Simulation summary

r²SCAN+rVV10 run on free-standing (001) slab of antipolar orthorhombic (Pbca) ZrO2 with 6 cation layers, orientation given for a 10.1 × 5.3 × 5.1 Å bulk cell, uncapped, gadolinium doping in the second cation plane, 2 Gd in place of Zr with 1 oxygen vacancy per 53 Å² cell (remark: this method missed its lab check; the doped film is only metastable with the dopants in the middle; includes a rearrangement of a face with the dopants in the middle) finished: segregation energy from the film's middle (negative if favorable) = -0.609 eV per Gd